wolframite-type MgMoO4 in P2/c, external pressure of 4 GPa
functional: r²SCAN
distance from molybdenum to the furthest atom in its first coordination sphere: 1.875 angstrom
ΔV/V_0: -2.614 %